Simulation summary

| crystal | space group | system | theory | remark | result |
|---|---|---|---|---|---|
| HF-mediated Al–N bond scission in the AlN model cluster Al(NH2)2(NH3)-NHAl(NH2)2(NH3) in water | - | 3 additional explicit H₂O, etchant at 1 mol L⁻¹, path starting with binding of the new group at the metal center | LC-ωPBE-D3(BJ)/SMD//B3LYP-D4 | this method missed its lab check; the change with temperature is unreliable; the metal has fewer neighbors than in many solids, so may react far more easily than its film; the metal may hold too few waters; ωB97M-V's barriers on metals are below measured ones; forms with a further bridge, which can be much lower, were left out | log10 of the pseudo-first-order Eyring rate constant per bond in s⁻¹ at 80 °C and 1 mol/L etchant 5.5 |
| H diffusion along the coincidence interface of Ir(111) with TiN(001) | - | matched at 16:11 surface cells, rotated by 4.3°, TiN strained by 3.6% and 0.3% | PBEsol | the same calculation in r2SCAN missed its lab check; an idealized interface | relative stability of substitutional H (energy above the lowest-energy H state there) 0.98 eV; energy of the H interstitial relative to the lowest-energy H configuration there 0.00 eV |
| interstitial oxygen near the interfaces of SiO2 with the two polar faces of Al0.25Ga0.75N | - | 0.5 Å into the amorphous SiO2 from interface 2, the N face, (000-1), of Al0.25Ga0.75N against SiO2, bonded to 1 Ga + 1 Si at charge +2, bonded to 1 Ga + 1 Si at charge -2, Fermi level at the VBM of Al0.25Ga0.75N, against O2 molecules | HSE06 | one site in one model; its depth differs with its charge; not checked against measurements | defect formation energy in charge state -1 3.64 eV |
| zircon (ZrSiO4) | - | B incorporated on the Zr sublattice (B_Zr) | r2SCAN with HSE06 band edges + a polaron self-interaction correction | such peaks were too low in GaN; this method missed its lab check on levels | PL peak position for radiative electron capture by the 0 charge state 3.45 eV |
| CoSi2 | Fm-3m | interstitial He, most stable site, He next to 8 Si and 6 Co | r2SCAN | - | q_Bader(He) -0.12 e; V_Bader(He) 4.0 Å3 |
| elementary step Si3H8* → SiH3SiH2* + SiH3* on NiSi(111) (Ni/Si termination) precovered with 1.3 N,N'-diisopropylacetamidinate per nm² | - | 1.54 nm² cell, iPr-amd: N,N'-diisopropylacetamidinate | RPBE//rev-vdW-DF2 | not checked against measurements; an adsorbed state may be short-lived; only a state on top of the layer, and a chemisorbed one may have been missed; it may split as it lands | surface reaction energy ΔE, each adsorbate in its own cell -0.45 eV |
| H-containing amorphous SiOCN (11 at.% H, simulated as Si40O40N18C10H14) | - | reaction Si-C + H2S → Si-SH + H-C of one molecule with one Si-C bond, one Si–C site (2.03 Å) chosen for a low transition state, Si attacked and bonded to 1 O, 1 N and 2 C, C leaving and bonded to 4 Si at 99°, 115° and 116° to the bond | PBE0-D3(BJ) on r2SCAN+rVV10 geometries | barely checked against measurements; the glass is a bond-switching model; probably about 0.2 eV too low, to judge by coupled cluster on molecules; the highest of 2 saddles | energy of the activated complex relative to the free gas and the bare glass 1.40 eV; energy barrier relative to the most stable pre-reaction complex at the bond 2.03 eV |
| H-covered Ge(111) | - | reaction SnCl2(g) + H* → SnHCl2* (insertion in a surface bond) at a surface Ge atom, 1.25 nm² cell | transition-state theory on r2SCAN+rVV10 | not checked against measurements | log10(rate/s⁻¹) per free site from the gas at 1 Torr, 300 °C -5.8; log10(rate/s⁻¹) per free site from the gas at 1 Torr, 400 °C -4.7; log10(rate/s⁻¹) per free site from the gas at 1 Torr, 500 °C -3.9; lg(k/s⁻¹), adsorbed state → TS, at 300 °C 1.1; lg(k/s⁻¹), adsorbed state → TS, at 400 °C 2.8; lg(k/s⁻¹), adsorbed state → TS, at 500 °C 4.0 |
| AlN(10-10), with one NH2 on each top Al and one H on each top N | - | recoil ejection of Al(NH2) from the surface, kick along the outward normal to the group Al(NH2) as a whole, which has 3 Al-N bonds to the surface and whose Al lies 2.49 Å below the highest atom, 0.93 nm² cell at 0 K, one trajectory after a recoil of 17.25 eV | r2SCAN molecular dynamics | - | Al(NH2) displacement along the outward normal at t = 62.3 fs 3.52 Å; Al(NH2) displacement along the outward normal at t = 78.66 fs 4.03 Å; Al(NH2) displacement along the outward normal at t = 94.94 fs 4.53 Å |
| cubic Y2O3 | Ia-3 | Al on Y's site next to N on O's site, charge +3, C1 symmetry, local vibrational mode: the 3rd highest of 6 | RPBE at r2SCAN's lattice | its lab check passed, but had no case like this | mode frequency (harmonic) 694 cm^-1 |
| attack of F⁻(aq) that cleaves the In–O linkage in In(OH)2(H2O)–OSi(OH)3 (a molecular model of indium silicate) | - | 3 additional explicit H₂O, etchant at 1 mol L⁻¹, path starting with binding of the new group at the metal center | ωB97M-V/SMD//B3LYP-D4 | this method missed its lab check; the metal has fewer neighbors than in many solids, so may react far more easily than its film; the metal may hold too few waters; ωB97M-V's barriers on metals are below measured ones; forms with a further bridge, which can be much lower, were left out | Gibbs free energy of activation ΔG‡ at 25 °C for the greatest climb from the reactants or any previously reached minimum 29.5 kJ mol⁻¹; log10 of the pseudo-first-order Eyring rate constant per bond in s⁻¹ at 25 °C and 1 mol/L etchant 7.6 |
| cubic silicon (Si) | Fd-3m | Na on an interstitial site at the Frank sessile partial dislocation of interstitial type, Burgers vector 1/3⟨111⟩, line along ⟨110⟩, fault plane (111), core structure: 5/7 ring, with every atom fourfold, one defect per 15.4 Å of line | HSE06 on r2SCAN geometries | the same calculation in r2SCAN missed its lab check | dislocation binding energy of the defect with charge +1, positive if attractive 1.09 eV |
| cubic gallium antimonide (GaSb) | F-43m | stretched along [211], otherwise unconstrained | HSE06 on r2SCAN geometries | on a coarse k-mesh that may miss the band edges | band gap at the r2SCAN maximum stress 0.00 eV |
| C2H5* → CH3* + CH2* on the Al/Cu-terminated η2-CuAl(001) surface, indexed with b < c < a | - | - | optB88-vdW//rev-vdW-DF2 | not checked against measurements | surface reaction energy ΔE, each adsorbate in its own cell -0.07 eV |
| As adatom on bare GaAs(110) | - | - | transition-state theory on HSE06//r2SCAN+rVV10 with r2SCAN+rVV10's prefactor | the same calculation in r2SCAN+rVV10 missed its lab check on barriers; a lower route may have been missed | jump rate per path in the next-easiest direction after the easiest at 25 °C 1.5e-07 s⁻¹; jump rate per path in the next-easiest direction after the easiest at 100 °C 0.0012 s⁻¹; jump rate per path in the next-easiest direction after the easiest at 250 °C 36 s⁻¹; jump rate per path in the next-easiest direction after the easiest at 400 °C 11000 s⁻¹ |
| bcc iron | Im-3m | Ga substitutional (Ga_Fe) | PBEsol | the same calculation in RPBE missed its lab check | V_rel 1.9 Å3; slope of the defect formation energy versus biaxial strain in the (110) plane (tensile positive) -33 meV/%; slope of defect formation energy vs. axial tensile strain, uniaxial stress in the [100] direction -8 meV/% |